orthoferrite ytterbium ferrite (#62); r2SCAN+U; Yb 5d PDOS per atom integrated over occupied states: 1.2; centre of gravity of the occupied Yb 5d states with respect to the top of the valence band: -3.32 eV; Yb 4f PDOS per atom integrated over occupied states: 13; centre of gravity of the occupied Yb 4f states with respect to the top of the valence band: -1.60 eV; Fe 3d PDOS per atom integrated over occupied states: 5.7; centre of gravity of the occupied Fe 3d states with respect to the top of the valence band: -5.47 eV
Na<sub>3</sub>AcNp<sub>2</sub>Te<sub>6</sub> (#12); r2SCAN+rVV10; Ac 6d PDOS per atom integrated over occupied states: 1.9; Ac 5f PDOS per atom integrated over occupied states: 0.4; centre of gravity of the occupied Ac 5f states with respect to the top of the valence band: -2.97 eV; Np 6d PDOS per atom integrated over occupied states: 1.9; Np 5f PDOS per atom integrated over occupied states: 4.2; centre of gravity of the occupied Np 5f states with respect to the top of the valence band: -0.76 eV
Cs<sub>4</sub>BiH (#15); r2SCAN+rVV10; H 1s PDOS per atom integrated over occupied states: 1.6; centre of gravity of the occupied H 1s states with respect to the top of the valence band: -2.27 eV
Ba3Ca3As4P2 (P-62m); r2SCAN+rVV10; P 3p PDOS per atom integrated over occupied states: 4.5; centre of gravity of the occupied P 3p states with respect to the top of the valence band: -2.07 eV